Cs<sub>2</sub>LuYSi<sub>2</sub>S<sub>8</sub> (C2) by r2SCAN => net magnetic moment 0.00 μB/atom